Computed values

Within r²SCAN, Ag2InSr2 (101) in P4/mbm (9.4-Å-thick slab) is found to have a vacuum work function of 2.67 eV.

GdRhSi (110) in Pnma (7.3-Å-thick slab) was studied in PBEsol, where its vacuum work function equals 3.59 eV.

Within PBEsol, Pt2Sn5 (10-11) in R-3m (11.7-Å-thick slab) is found to have a vacuum work function of 4.22 eV.

Within HSE06, Ag3La5 (110) in P4/mmm (5.3-Å-thick slab) is found to have a vacuum work function of 2.72 eV.

Hf5Te4 (110) in I4/m (22.5-Å-thick slab) was studied in HSE03, where its vacuum work function equals 3.49 eV.

Within r²SCAN, CuRh2Sc4Zn (10-10) in R-3m (5.3-Å-thick slab) is found to have a vacuum work function of 3.41 eV.

IrPtSi2Y (100) in P4/nmm (4.1-Å-thick slab) was studied in PBEsol, where its vacuum work function equals 4.48 eV.

BaGa2Pt2 (100) in P4/nmm (6.7-Å-thick slab) was studied in PBEsol, where its vacuum work function equals 3.53 eV.

AuBa4Sr (010) in P2_1/m (16.7-Å-thick slab) was studied in r2SCAN+D3(BJ)-ATM, where its vacuum work function equals 2.30 eV.

A two-dimensional (2D) nanosheet of HgSe2Sn in R3m (3 ML) was studied in MS2 (remark: doubtful), where its vacuum work function equals 4.27 eV.

PdTa (110) in P4/nmm (11.6-Å-thick slab) was studied in r2SCAN+SOC, where its vacuum work function equals 4.59 eV.

The (001) surface of Zr3Ti2N5 in I4/mmm (11.1 Å film) was studied in HSE06 (remark: doubtful), where its vacuum work function equals 1.92 eV.

Within r²SCAN, the (110) surface of TaMo3 in Fm-3m (8.9 Å film) is found to have a vacuum work function of 4.59 eV.

S2Sc5 (100) in C2/c (14.5-Å-thick slab) was studied in r²SCAN, where its vacuum work function equals 3.47 eV.

Experimentally, Se (grey, P3121) has a work function of 5.9 eV. The (111) surface of Se in Pm-3m (16.1 Å film) was studied in HSE06, where its vacuum work function equals 5.22 eV.

A (110) surface slab of In2LaY3 (~9 Å slab cut parallel to {10-10} of the hexagonal parent structure, with Ga occupying the outermost In sites) was studied in PBEsol, where its vacuum work function equals 3.52 eV.

Within OFR2, a (010) surface slab of GaNi2P (thickness: approx. 8 Å, indexing: ordered cell, substitution: As for outermost P) is found to have a vacuum work function of 4.70 eV.

Within PBEsol, the (101) surface of Ti3CoZn2 in P4/mmm (11.5 Å film) is found to have a vacuum work function of 3.76 eV.

MnN2Ni (110) in I-42d (4.5-Å-thick slab) was studied in HSEsol, where its vacuum work function equals 5.00 eV.

Within HSEsol, the (110) surface of PtGe2 in Pnnm (8.5 Å film) is found to have a vacuum work function of 4.37 eV.

Within r²SCAN, Co4Ge6Mg (100) in I-42m (9.1-Å-thick slab) is found to have a vacuum work function of 4.50 eV.

The (110) surface of GaO in Imm2 (8.6 Å film) was studied in HSEsol (remark: doubtful), where its vacuum work function equals 5.19 eV.

Within LDA, the (10-10) surface of Ti3MoAl2 in P-3m1 (7.7 Å film) is found to have a vacuum work function of 4.01 eV.

Within vdW-DF-cx, Al2Ti3Zn (101) in P4/mmm (10.8-Å-thick slab) is found to have a vacuum work function of 4.01 eV.

Nb2TaW8 (110) in C2/m (9.3-Å-thick slab) was studied in PBEsol, where its vacuum work function equals 4.04 eV.

Within HSE06, a (101) surface slab of Sb3Ti5 (about 7 Å thick, with hafnium in place of the outermost titanium) is found to have a vacuum work function of 3.78 eV.

Within r²SCAN, a two-dimensional (2D) nanosheet of tantalum ditelluride is found to have a vacuum work function of 5.02 eV.

GaLa2Pt (010) in P2_1/m (6.5-Å-thick slab) was studied in HSE06, where its vacuum work function equals 3.13 eV.

GaTi3Zn2 (110) in P4/mmm (7.9-Å-thick slab) was studied in LDA, where its vacuum work function equals 4.09 eV.

AlC2CrTi4 (11-20) in P-6m2 (4.5-Å-thick slab) was studied in r²SCAN (remark: doubtful), where its vacuum work function equals 3.56 eV.

Within r²SCAN, the (11-20) surface of UCu2P2 in P-3m1 (5.8 Å film) (remark: doubtful: the cell isn't fully relaxed) is found to have a vacuum work function of 3.90 eV.

Within PBEsol, Ge2NiPd2V (001) in P2_1/m (7.2-Å-thick slab) is found to have a vacuum work function of 4.45 eV.